DFT results

crystal; space group; system; functional; remark; result
hexagonal La2O3; P-3m1; Sr on La's site next to Sr on La's site; DFT-HSE06; -; spin magnetic moment in the -2 charge state 0 μB
scheelite-type potassium tetraoxorhenate(VII); -; (101)-oriented surface, K-terminated, with O beneath, from the bulk band edges; DFT-HSE06; -; electron affinity χ 2.1 eV
S4VZr; C2/m; -; r2SCAN+rVV10; -; V local moment 1.11 μB
AlN; F-43m; N on Al's site, in the growth that favours it most; r2SCAN with HSE06 band edges; -; "E_form at the VBM (q = +2) 5.39 eV; E_form at the VBM (q = +1) 6.82 eV; E_form at the VBM (q = 0) 9.22 eV; E_form at the VBM (q = -1) 12.29 eV; E_form at the VBM (q = -2) 16.80 eV"
orthorhombic strontium tin oxide; Pnma; Sr vacancy; r2SCAN with HSE06 band edges; -; "N_unpaired (q = +2) 2; N_unpaired (q = +1) 1; N_unpaired (q = 0) 0.00; N_unpaired (q = -1) 1; N_unpaired (q = -2) 0.00"
rutile GeO2; P42/mnm; N on O's site next to interstitial H; DFT-r2SCAN; "N_O–H_i(+6) can rearrange into a lower defect; N_O–H_i(+6) may not be converged; the host may rearrange around N_O–H_i(+6); N_O(+5) can rearrange into a lower defect; N_O(+5) may not be converged; the host may rearrange around N_O(+5)"; complex binding energy (isolated defects minus complex) for N_{O}⁵⁺ + H_{i}⁺ -> (N_{O}-H_{i})⁶⁺ -1.12 eV
cubic gallium monoarsenide; -; Te substitutional on As next to an O substitutional on As; DFT-r2SCAN; -; metastable trap level E_t − E_v (+/2+) 0.55 eV
Ba2N8Si5; Pmn2_1; -; r2SCAN with HSE06 band edges; only lower bounds; "p-type doping limit above the VBM 0.06 eV; depth of the n-type pinning level below E_C 0.70 eV"
rubidium fluoroberyllate(010) surface; Pnma; F-terminated, with Rb2BeF2 beneath, from the bulk band edges; DFT-r2SCAN; -; electron affinity χ 0.2 eV
CaF2; Fm-3m; Y on Ca's site next to interstitial F; PBE0; -; trap level E_t − E_v (0/+) 1.77 eV
AuCaMg; Pnma; interstitial Au diffusion, path: the easiest; r2SCAN on a learned potential's paths; -; migration energy ΔE_m 0.39 eV
AgGaS5Zn3; P1; Ag vacancy, site 1a at 0.5 0.13 0.4; r2SCAN with HSE06 band edges; further charges may be stable; "ZPL (e⁻ capture at q = 0) 2.53 eV; d_FC (electron capture, initial charge state 0) 0.86 eV; mean energy of the phonons coupled to electron capture by a center of charge 0 17 meV; lower bound to the Huang-Rhys S factor for electron capture at a centre in charge state 0 50.0; classical electron capture barrier ΔE_b (initial charge 0) 0.81 eV; luminescence band maximum for radiative capture of an electron by the defect with charge 0 1.67 eV"